Computed values

Au2Cu6Rh (P6/mmm) was studied in r²SCAN, where its density of states at the Fermi level equals 0.39 per eV per atom.

SnIrO4 (Cmmm) was studied in r²SCAN, where its density of states at the Fermi level equals 0.14 per eV per atom.